First-principles data

Pd at the Σ13 (320)[001] symmetric tilt grain boundary in fcc Cu, one solute atom per 0.69 nm²
functional: PBEsol
remark: the same calculation in r2SCAN missed its lab check
ΔE_seg for the most stable segregation site, bulk Cu substitutional reference (negative = attractive): -0.37 eV